Calculated properties

According to r2SCAN+rVV10, Pb3Sb8S15 (space group C2/c) has an average Bader volume of Pb of 25.1 Å3, an average Bader volume of Sb of 23.0 Å3 and an average Bader volume of S of 27.7 Å3.

According to r²SCAN, tetragonal Au3MoHf4 (space group No. 123) has an average Bader volume of Hf of 14.6 Å3, an average Bader volume of Mo of 21.2 Å3 and an average Bader volume of Au of 24.5 Å3.